compound & symmetry & method & remark & share of the crystal's semilocal gap that the face keeps [%] \\
\hline
In3TaO7 & P-1 & derived from a search for surface states (r2SCAN) & the crystal distorts in a learned potential & 91 \\
monoclinic OsSbSe & P2$_1$/c, No. 14 & derived from a search for surface states (r2SCAN) & may differ on a face or cut of like energy & 27 \\
TmAgTe2 & #113 & derived from a search for surface states (r2SCAN+rVV10) & 4f levels left out & 98 \\
tetragonal ordered Mg$_{0.25}$Zn$_{0.75}$Se & I-42m, No. 121 & derived from a search for surface states (r2SCAN) & may differ on a face or cut of like energy & 99 \\